Task: estimate the DFT (PBEsol) result for monoclinic Sn2PbHgTe4 in P2/m.
Answer: calculated energy band gap 0.00 eV